First-principles data

Q: What does rev-vdW-DF2 give for an ordered monolayer of the amine C4H11N (R-NH2 → RNH2*, R = butyl) on clean copper (111) surface (3.64 molecules per nm², 1 per cell) (remark: this kind of calculation missed its lab check)?
A: The d_SAM (top uncoated-surface atom to top adsorbate atom, excl. H) is 5.0 Å.